crystal  space group  functional  remark  result
rhombohedral Au2 Mg1 Sr1  #166  DFT (r2SCAN)  -  density of states at the Fermi energy including spin-orbit interaction 0.45 per eV per atom
monoclinic C₇H₆N₄S₃  #4  r2SCAN+rVV10  -  electron effective mass along the a axis 1.5 m_e; electron mass parallel to the b-axis 7.6 m_e
trigonal Nd1 O2 Pr1 S1  #156  hybrid DFT (HSE06)  4f levels left out  theoretical direct band gap 4.51 eV
orthorhombic C₄H₄N₂O₂  #61  r2SCAN+rVV10  -  occupation n_2p per N atom 3.5; normalized first moment of the occupied N 2p projected density of states about the VBM -2.90 eV